DFT results

isolated neutral Ar–Re atom pair, state: lowest found, energy reference: free atoms by scalar-relativistic r2SCAN (remark: not checked against measurements) -> V(r = 0.7 Å) 597.0 eV, V(r = 0.8 Å) 362.4 eV, V(r = 0.9 Å) 223.8 eV
polar orthorhombic (Pca21) Hf0.5Zr0.5O2 with Fe on 12.5% of the cation sites and compensating vacancies on 3.12% of the O sites, stress-free, one quasi-random Hf14Zr14Fe4O62 cell, single domain, axis 1 the long one and 3 along the polarization as counted from fluorite by r2SCAN+rVV10 (remark: not checked against measurements) -> piezoelectric tensor component d33 -2.1 pm/V, piezoelectric tensor component d31 -4.0 pm/V, piezoelectric tensor component d32 -2.4 pm/V, piezoelectric tensor component d15 -3.2 pm/V, piezoelectric tensor component d24 5.7 pm/V, effective d33,f of a film clamped by its substrate, along c -3.80 pm/V
amorphous Al₂O₃ with 7.2×10¹⁴ OH/cm², reaction Hthd → thd* + H* (by O-H scission; Hthd = 2,2,6,6-tetramethyl-3,5-heptanedione (enol)), surface cell area 2.22 nm² by ωB97M-V//r2SCAN+rVV10 (remark: not checked against measurements; one patch of a glass that a learned potential made; the slab has a lower form) -> ΔEr for forming the adsorbed products from the non-interacting reactants -0.64 eV
decomposition of adsorbed CH₃C(CH₃)CH₃ to adsorbed CH₃CCH₃ and adsorbed CH₃ on N/Ti-terminated TiN(100) by optB88-vdW//rev-vdW-DF2 (remark: not checked against measurements) -> ΔE of reaction with adsorbates at infinite separation 1.31 eV
Ir_3 supported on non-terminated Ge(100) with a p(2×2) buckled-dimer structure, putative ground state, reactive adsorption included by r2SCAN+rVV10 (remark: may include a change of the surface itself; an atom lies within the surface; it reacts with the surface, and a lower structure may well be missing) -> closest Ir···Ir contact within the cluster 2.81 Å, min. distance to a surface germanium atom 2.32 Å, sum of the Bader charges of the cluster atoms -2.33 e, net Hirshfeld spin moment of the cluster 0.0 μB, E_adh (vs. isolated cluster at its as-adsorbed geometry, positive if bound) 16.40 eV
aqueous 1:1 reaction between [Hf(OH)₆]²⁻ and neutral C₆H₈O₇ yielding [Hf(C₆H₅O₇)(OH)₃]²⁻ with loss of 3 H₂O, ligand, in any protonation state: citrate by LC-ωPBE-D3(BJ)/SMD//B3LYP-D4 with no outer waters (remark: not checked against measurements, and ωB97M-V/SMD's mean absolute error on binding constants is 8.1 log units) -> log10 equilibrium constant (25 °C) 31.4
Ga in place of one Sc atom 4.9 Å below the Al/Sc-terminated Al3Sc(111) surface by BEEF-vdW on rescaled rev-vdW-DF2 geometries (remark: the same calculation in rev-vdW-DF2 missed its lab check on pure metals) -> ΔE_sub (Ga from GaH₃(g) − 3/2 H₂(g), Sc to Sc(s)) 1.40 eV
4H-SiC, substitutional erbium on the silicon site (ErSi), 2a site, 4-fold coordinated by C, average neighbour distance 1.88 Å, with elemental reservoirs by rev-vdW-DF2 with HSE06 band edges (remark: not converged with the cell's size; the guest's 4f shell is frozen; not checked against measurements) -> energy of defect formation with the Fermi level at the gap centre 3.38 eV, most stable charge state with the Fermi level at midgap -1 e